crystal  space group  theory  max. atomic spin moment ms [Bohr magnetons]
Zn₅Ce  #191  revPBE  0.669